{"formula": "La2NiGa8", "sg": "No. 65", "case": "Sc_La defect, sublattice concentration 1/6", "xc": "GGA-PBEsol", "substitutional energy [eV]": 0.05}
{"formula": "Ta3Te4(0001)", "sg": "No. 176", "case": "7.1 Å thick film", "xc": "HSE", "density of electronic states g(E) within roughly 0.2 eV on either side of the Fermi level [states/eV per atom]": 0.310}